First-principles data

At the r²SCAN+SOC level, a Bi_Ta center (site 2 of 2) in Mo1 Ta3 W4 in P4/mmm, no. 123 (1/12 substitution) shows an electronic density of states near the Fermi level (within about 0.4 eV) of 0.542 states/eV per atom.
At the DFT (PBEsol) level, Ge1 La1 Zr1 in I4/mmm, no. 139 shows an electronic density of states near the Fermi level (within about 0.4 eV) of 1.195 states/eV per atom.
According to hybrid DFT (HSE06), Ag5 Ca2 Zn5 in Pmmm, no. 47 has an electronic density of states near the Fermi level (within about 0.4 eV) of 0.374 states/eV per atom.
At the mBEEF level, an Au_Pd center (next to 3 Ga, 4 Pd, 3 Sc and 1 Zr) in Ga2 Pd4 Sc1 Zr1 in P-6m2, no. 187 (1/16 substitution) shows an electronic density of states near the Fermi level (within about 0.4 eV) of 0.522 states/eV per atom.
According to hybrid DFT (HSE06), a Se_P center (next to 3 Hf and 3 Zr) in Hf1 P2 Sb2 Zr3 in P3m1, no. 156 (1/8 substitution) has an electronic density of states near the Fermi level (within about 0.4 eV) of 0.217 states/eV per atom.
According to DFT (r2SCAN), Bi3 La4 Mg4 O2 Sb1 in Amm2, no. 38 has an electronic density of states near the Fermi level (within about 0.4 eV) of 0.437 states/eV per atom and a Mg2La2Sb2O–Mg2La2Bi2O mixing energy (I4/mmm endmembers as reference) of 1.087 meV atom⁻¹.
According to rev-vdW-DF2, anti-ThCr2Si2-type La2BiO2 has an electronic density of states near the Fermi level (within about 0.4 eV) of 0.171 states/eV per atom.
According to hybrid DFT (HSE06), Ag1 B2 Cu4 Pd11 in Pm, no. 6 (two dopants in close proximity) (remark: doubtful: the cells may differ in a second way, such as a distortion that only some of them made, so their differences needn't come from the stated change) has an electronic density of states near the Fermi level (within about 0.4 eV) of 0.270 states/eV per atom.